Calculated properties

Q: What does HSE06 (relaxed in HSE06) give for a peroxide defect formed by hole self-trapping (charge state +2) in low-density a-InGaZnO<sub>4</sub> (5.24 g/cm³) (averaged over sites at the valence band maximum) (remark: a learned potential made the glass; not checked against measurements, and a related check on crystals missed)?
A: The effective correlation energy U_eff is -0.74 eV.